First-principles data

orthorhombic S5 Zr1 (space group Cmcm)
functional: vdW-DF3-opt2
volume per atom: 22.0 Å^3/atom

HgAuTeF (space group P21/m)
functional: r²SCAN
volume per atom: 25.3 Å^3/atom

tetragonal Mg2 N4 Sr1 U1 (space group I4/mmm)
functional: r²SCAN
volume per atom: 13.6 Å^3/atom

tetragonal S1 Sc2 Si1 (space group I4₁/amd)
functional: r2SCAN+rVV10
volume per atom: 19.0 Å^3/atom